First-principles data

We ran r2SCAN on KPb2Se2Br (space group I4/mmm) and found that its conduction-band effective mass is 0.23 m_e.
When TlFeS2 (space group C2/m) is calculated with r2SCAN+rVV10, the conduction-band effective mass is 3.09 m_e.
We ran r2SCAN on cubic dicalcium silicide and found that its conduction-band effective mass is 0.49 m_e.
We ran r2SCAN+rVV10 on KMnBi (space group P4/nmm) and found that its conduction-band effective mass is 0.17 m_e.
We ran r2SCAN+rVV10 on wurtzite gallium arsenide and found that its conduction-band effective mass is 0.09 m_e. In experiments on GaAs (phase not stated), the electron mass is 0.067 m_e (isotropic).
We ran r2SCAN+D4 on CuHgSCl (space group Pmma) and found that its conduction-band effective mass is 0.40 m_e.
We ran r2SCAN+rVV10 on Lu2Cr4GaAl (space group R-3m) and found that its conduction-band effective mass is 0.46 m_e.
We ran r2SCAN+D4 on Ge2Br (space group P-3m1) and found that its conduction-band effective mass is 0.12 m_e.